Calculated properties

gas-phase reaction Al(Me-amd)(CH3)2 → Al(CH3NC(CH3)NCH2)(CH3)2 + H, Me-amd: N,N'-dimethylacetamidinate by a collision-limit estimate on CCSD(T)//PBE0-D3(BJ) with Lindemann falloff (remark: not checked against measurements) => upper-limit log10 k (k in s⁻¹) at 300 °C with 100 Pa of N<sub>2</sub> as bath gas -17.1
CH<sub>3</sub>-terminated amorphous SiO<sub>2</sub> (4.1 Si-CH<sub>3</sub> nm⁻²), C atom (in C11H20O2; bonded to O and 2 C, and to C of the surface) of reacted 2,2,6,6-tetramethyl-3,5-heptanedione (enol) (turned into C12H23O2 (with CH3 from the slab, on Si)), coverage 0.34 × 10¹⁴ cm⁻² by r²SCAN on r²SCAN+rVV10 geometries (remark: one small patch, and a learned potential made the glass; other products may be lower) => Bader atomic charge q(C) in the electronic ground state 0.49 e, final-state partial charge on C from Bader analysis, including the charge of the core hole -0.51 e, adsorbate Bader electron gain in the core-hole state (overstates charge transfer) 0.58
SiF<sub>2</sub>(ads) → SiF(ads) + F(ads) on Si-terminated RhSi(011) (MnP type, axes b < a < c) by optB88-vdW//rev-vdW-DF2 (remark: the same calculation in rev-vdW-DF2 missed its lab check) => activation energy (E<sub>a</sub>) relative to the adsorbed reactant state 0.49 eV, TS energy vs. gas-phase reactant -1.94 eV
gas-phase ion-pair formation e⁻ + AuCl(CNMe) → AuCl⁻ + CNMe⁺ + e⁻, CNMe: methyl isocyanide by r²SCAN-D4//ωB97X-D3(BJ) (remark: not checked against measurements) => thermochemical threshold at 0 K 11.93 eV
PF<sub>3</sub> adsorbed on the Ru(0001) surface precovered with 5.7 × 10^14 CO/cm², in-plane cell area 1.59 nm² by optB88-vdW//rev-vdW-DF2 (remark: the same calculation in rev-vdW-DF2 missed its lab check on clean surfaces; the clean surface's cell may differ in width) => change in E<sub>ads</sub> with respect to the pristine surface (positive = less strongly bound) 0.14 eV
ferroelectric LiNbO<sub>3</sub> (#161), zinc incorporated on the niobium sublattice (ZnNb) by DD-RSH-CAM (remark: the carriers may be the host's own; a charge may not be stable) => (+3/+2) triple donor level above the valence band 1.39 eV, (+3/+2) triple donor level below the conduction band 4.90 eV
gaseous TeMe(SH)⁻, doublet, anion of: methyl(sulfanyl)tellurium by ωB97X-D3(BJ) => R_Te–C 2.143 Å, R_Te–S 2.917 Å, C–Te–S interatomic angle 84 degrees
(100)-(2×1) Si<sub>0.5</sub>Ge<sub>0.5</sub> with one F on each dimer atom, etch step F2(g) → F (on a further Si) + F (on its neighbour Si and a further Ge), with the surface's Si-Ge parted (the first reaction of F2 near the Si-Ge dimer bond of (*Ge)(*GeF)(*Si)SiF), initial bond lengths at one Si site: Si–F 1.59 Å, Si–Si 2.36 Å, Si–Ge 2.39 and 2.47 Å, cell area 1.22 nm² by rev-vdW-DF2//r²SCAN+rVV10 (remark: not checked against measurements; one random arrangement of the alloy) => energy of adsorption before the reaction step (negative if bound) -0.14 eV, reaction energy from the separated reactants to the product -5.41 eV
OH-terminated amorphous Al<sub>2</sub>O<sub>3</sub> (7.2 OH nm⁻²), reaction O-H* + Hf(NEtMe)4 → O-Hf(NEtMe)3* + HNEtMe (Hf(NEtMe)4 = tetrakis(ethylmethylamido)hafnium), surface cell area 2.22 nm², p = 10 Pa by transition-state theory on HSE06-D3(BJ)//r²SCAN+rVV10 (remark: r2SCAN+rVV10 missed its lab check on sticking probabilities; an upper limit; no saddle was found; one patch of a glass that a learned potential made; the slab has a lower form; with estimated vibrations) => log10 of the reaction probability per impingement at T = 250 °C 0.0
otherwise H-terminated 4H-SiC(0001), reaction SiH3* → SiH2* + H* (decomposition of an adsorbed fragment; the group's H moves to a surface Si atom that is two bonds from its site) at two neighbouring top atoms (Si-SiH3 and bare Si), A = 0.98 nm² per surface cell by rev-vdW-DF2//r²SCAN+rVV10 (remark: not checked against measurements) => E<sub>rxn</sub> -0.07 eV
unsupported 5-cation-layer (111) slab cleaved from ferroelectric o-HfO<sub>2</sub> (Pca21), polar along c, F⁻ addition (positive face) paired with O-to-F exchange (negative face), 2 of each per cell, in-plane area 45 Å² by r²SCAN+rVV10 (remark: not checked against measurements) => separation of cation layers 1 and 2 (layer 1 at the face with positive polarization charge) 2.918 Å, separation of cation layers 2 and 3 (layer 1 at the face with positive polarization charge) 2.862 Å, separation of cation layers 3 and 4 (layer 1 at the face with positive polarization charge) 2.865 Å, separation of cation layers 4 and 5 (layer 1 at the face with positive polarization charge) 2.920 Å
Al(EtCp) adsorbed on Al/Ir-terminated IrAl(110) by detailed balance with unit sticking on rev-vdW-DF2 (remark: this method missed its lab check on binding energies) => log10 of the rate constant for desorption in s⁻¹ at 200 °C -18.9, log10 of the rate constant for desorption in s⁻¹ at 300 °C -12.5, log10 of the rate constant for desorption in s⁻¹ at 400 °C -8.0
MgCp2 adsorbed on bare Co(0001), not dissociated, surface concentration 1.19E14 cm-2 by r²SCAN+rVV10 (remark: partly dissociated, with a bond stretched by over 18%; at best metastable, as a reacted form is lower in r2SCAN+rVV10) => length of the shortest adsorbate-to-surface Mg-Co bond 2.60 Å, length of the shortest adsorbate-to-surface C-Co bond 2.27 Å, length of the shortest adsorbate-to-surface H-Co bond 1.83 Å, largest Δd(Mg-C) on adsorption 1.211 Å, largest Δd(C-H) on adsorption 0.042 Å, largest Δd(C-C) on adsorption 0.031 Å
elementary step CH<sub>3</sub>CH<sub>2</sub>CH<sub>2</sub>* → CH<sub>3</sub>CH<sub>2</sub>CH* + H* on the N-terminated (10-11) surface of ε-phase TaN by harmonic transition-state theory on RPBE//rev-vdW-DF2 => lg(k<sub>fwd</sub>/s⁻¹) at 200 °C 5.9, lg(k<sub>fwd</sub>/s⁻¹) at 300 °C 7.2, lg(k<sub>fwd</sub>/s⁻¹) at 400 °C 8.1, log10 of the backward rate constant in site⁻¹ s⁻¹ at 300 °C and unit coverages 1.5
clean (100)-oriented TiN surface, reaction [CH3O]* + Ru(tmm)(CO)3 → [CH3O]Ru(tmm)(CO)2* + CO (Ru(tmm)(CO)3 = tricarbonyl(trimethylenemethane)ruthenium) at a full inhibitor layer of trimethoxy(propyl)silane (bound by Si(nPr)(OMe)3 → SiC5H13O2* + CH3O*; 1.7 per nm²), A = 1.78 nm² per cell by r²SCAN+rVV10 (remark: not checked against measurements; from a constrained structure, not a true saddle; its electronic state is in doubt; the constraint may raise the top) => activation barrier relative to the adsorbed state 2.25 eV
amorphous indium gallium zinc oxide with an atomic ratio of In:Ga:Zn = 2:2:1, O atom (bonded to 3 In and 1 Ga; to 2 In and 1 Ga without the defect; 3.30 Å from the defect) at interstitial H (charge -1; as H on metal; nearest metals In at 1.8 Å, In at 2.0 Å, Ga at 2.8 Å, In at 3.1 Å and Zn at 3.2 Å) by r2SCAN (remark: such values missed their lab check; a learned potential made the glass; usually not the lowest form at this charge) => ¹⁷O NMR quadrupolar coupling parameter C_Q -4.00 MHz, quadrupolar asymmetry 0.86